{"formula": "(170)-oriented YPdSi₂ surface", "sg": "Cmcm, #63", "xc": "r²SCAN+rVV10", "WF [eV]": 4.26}
{"formula": "Cr₂N (dichromium nitride)", "sg": "P2₁/c, #14", "case": "(112̄) surface plane", "xc": "DFT (r2SCAN)", "WF [eV]": 4.57, "measured": "Cr2N (P-31m): work function = 3.45 eV (film, 298 K, ion-plasma coating on steel, glow-discharge cleaned, contact potential difference)"}
{"formula": "(011)-oriented Hf₄InGaC₂ surface", "sg": "Pmma, #51", "xc": "DFT (r2SCAN)", "WF [eV]": 3.84}
{"formula": "(132)-oriented ZrNiAl₂ surface", "sg": "Cmcm, #63", "case": "ISPIN = 1", "xc": "r²SCAN+rVV10", "WF [eV]": 4.36}
{"formula": "(112̄0)-oriented GeAs₄ surface", "sg": "R3̄m, #166", "xc": "r²SCAN+rVV10", "WF [eV]": 4.44}
{"formula": "(100)-oriented Os₃Al₂Ge₃ surface", "sg": "P4̄n2, #118", "xc": "DFT (r2SCAN)", "WF [eV]": 4.70}
{"formula": "(0001)-oriented Zr₇N₆Cl₂ surface", "sg": "P3̄m1, #164", "xc": "DFT (r2SCAN)", "WF [eV]": 3.97}
{"formula": "(111)-oriented MoOsB₄ surface", "sg": "Pmma, #51", "xc": "DFT (r2SCAN)", "WF [eV]": 5.00}
{"formula": "(101̄1)-oriented Ag₃Au₂Sb surface", "sg": "P6̄2m, #189", "xc": "r²SCAN+rVV10", "WF [eV]": 4.50}
{"formula": "(011̄1)-oriented OsPt₂ surface", "sg": "P3̄m1, #164", "xc": "r²SCAN+rVV10", "WF [eV]": 5.61}
{"formula": "(100)-oriented Ge₃As₄ surface", "sg": "I4̄2m, #121", "xc": "DFT (r2SCAN)", "WF [eV]": 4.91}
{"formula": "(100)-oriented rutile cobalt dioxide surface", "xc": "DFT (r2SCAN)", "WF [eV]": 7.27}
{"formula": "(011̄3)-oriented Sc₄Hf₂Tc₃Al₃ surface", "sg": "P3̄m1, #164", "xc": "DFT (r2SCAN)", "WF [eV]": 3.87}
{"formula": "(112̄4)-oriented InSnBi surface", "sg": "P6₃/mmc, #194", "xc": "r²SCAN+rVV10", "WF [eV]": 4.08}
{"formula": "HfTa8MoGa2", "sg": "Cccm", "case": "(100) surface", "xc": "DFT (r2SCAN)", "WF [eV]": 3.85}
{"formula": "(100)-oriented Ni₃CuGe₆ surface", "sg": "I4/mmm, #139", "case": "ISPIN = 1", "xc": "DFT (r2SCAN)", "WF [eV]": 4.74}